Calculated properties

formula, space group, method, magnetic anisotropy constant [MJ/m³], magnetic anisotropy energy [meV per magnetic atom]
Mn₂CrV₃, P4/mmm, r2SCAN + spin-orbit coupling, 0.064, 0.0051